DFT results

Calculations on the point defect S_Cl in RbVCl₃ (P6₃/mmc, hexagonal) (S doping level: 5.56%) with DFT-PBE yield a net spin moment of the cell of 16.99 μB and a largest spin moment on one atom of 2.560 μB. Calculations on the point defect Bi_Sn in PbSnI₄ (R3̄m, rhombohedral) (1 out of 4) with PBE+D3(BJ) (remark: doubtful: the moment doesn't fit the electron count, so bands are partly filled on this k-mesh) yield a net spin moment of the cell of 0.558 μB and a largest spin moment on one atom of 0.165 μB.